First-principles data

pristine (110) facet of rutile-type SnO₂, surface O atom (bonded to 2 Sn, and to Mo of the adsorbate; 0.2 Å above the adsorbate-free surface's top heavy atom) beside reacted MoF6 (split into F5Mo (on O and Sn) and F (on Sn)), adsorbed at a surface density of 0.78 × 10¹⁴ per cm² by r²SCAN ΔSCF on r²SCAN+rVV10 geometries (remark: its lab check passed, but had no case like this; other products may be lower; less sure, as electrons probably drifted into a level that the hole pulls down) -> O 1s binding energy (referenced to the vacuum level of the adsorbate-free surface, calibrated to one measured line) 538.25 eV, O 1s relative binding energy (substrate line set to zero) 1.31 eV, ΔBE_final(O 1s) vs. substrate peak -0.25 eV
the aqueous conversion of [Hf(C6H10NO4)(OH)(H2O)2] (distorted capped trigonal prismatic, singlet, ligand bound by 2 alcohol O, 1 amine N and 1 carboxyl O) to [Hf(C6H11NO4)(OH)2] (octahedral, singlet, ligand bound by 1 alcohol O, 1 alcohol OH, 1 amine N and 1 carboxyl O, protonated at coordinated alcohol O), balanced by liquid water; ligand, in any protonation state: bicinate by LC-ωPBE-D3(BJ)/SMD//B3LYP-D4 with no outer waters (remark: not checked against measurements) -> standard Gibbs free energy change at 25 °C -10.2 kJ/mol
AlN(0001) surface with 3/4 of the topmost Al atoms terminated by OH and the remaining 1/4 by H₂O, C atom (bonded to 3 H and N; one of 8 alike) of intact adsorbed Hf(NMe2)4, adsorbed at a surface density of 1.00 × 10¹⁴ per cm² by r²SCAN+rVV10 (remark: the slab has an unscreened polarization field; the surface is metastable, as it has a lower form; at best metastable, as a reacted form is lower) -> minimum bond distance r_min(C–H) 1.09 Å, longest C–H bond 1.10 Å, d(C–N) 1.46 Å, vertical offset Δz from the highest non-H atom of the pre-adsorption surface 2.9 Å
Co substituting for Ru at the coincidence interface of RuAl(110) with Ta-terminated WC-type TaN(0001), one solute atom per 1.51 nm², matched at 6:10 surface cells, rotated by 24.7°, TaN strained by 1.6% and -0.5% by RPBE (remark: not checked against measurements; an idealized interface, with no sites tried inside the TaN) -> E_seg,min (from a substitutional site in bulk RuAl, negative if bound) -0.03 eV